Computed values

At the HISS level, Na on Hf's site in monoclinic HfO2 (P21/c) (net spin 1 μB at charge 0 and 0 μB at charge -1, in a metastable form at charge 0) (remark: such values missed their lab check) shows a free-to-bound emission linewidth at 0 K (electron capture in charge state 0) of 0.58 eV.